Computed values

At the r²SCAN level, Zr3NiLiCuAl3 (space group P-62c) (at 6 GPa) shows a density of states N(E) averaged over approximately EF ± 0.4 eV of 0.555 states/eV per atom.

At the GGA-PBEsol level, Ti6NbAl5 (space group P2/m) (+1.5% shear strain between [100] and [010]) shows a density of states N(E) averaged over approximately EF ± 0.4 eV of 0.837 states/eV per atom, an E_strain of 0.963 meV atom⁻¹ and a shear stress component of 1.348 GPa.

According to rev-vdW-DF2, trigonal Zr3Si5C6Ge2 (space group P3m1) has a density of states N(E) averaged over approximately EF ± 0.4 eV of 0.225 states/eV per atom.

According to GGA-PBEsol, orthorhombic Al12Rh3Ir (space group Imm2) (+5.4% shear, axes [100] and [001]) has a density of states N(E) averaged over approximately EF ± 0.4 eV of 0.219 states/eV per atom, an E_strain of 4.913 meV atom⁻¹ and a shear stress component of 2.096 GPa.

At the vdW-DF-cx level, tetragonal FeBa2F6 (space group I4/mmm) (moments aligned ferromagnetically) shows a density of states N(E) averaged over approximately EF ± 0.4 eV of 0.371 states/eV per atom, a spin polarization near EF of -100 % and a maximum atom-resolved spin moment of 3.620 Bohr magnetons. In the lab, FeBa2F6 (I4/mmm) shows an ordered moment of 3.46 μB (for Fe, 4.2 K).

At the MS-PBEl level, hexagonal AlHf4C3 (space group P63/mmc) ((11-20)-plane biaxial strain: +1%) shows a density of states N(E) averaged over approximately EF ± 0.4 eV of 0.218 states/eV per atom.

According to vdW-DF2, orthorhombic Bi4In2CaBa (space group Imma) (remark: doubtful) has a density of states N(E) averaged over approximately EF ± 0.4 eV of 0.424 states/eV per atom.

At the GGA-PBEsol level, rhombohedral Ge5Si8C (space group R3m) ((0001)-plane biaxial strain: -1%) shows a density of states N(E) averaged over approximately EF ± 0.4 eV of 0.095 states/eV per atom, an E_strain of 2.519 meV atom⁻¹ and a mean biaxial stress (tension positive) of -1.998 GPa.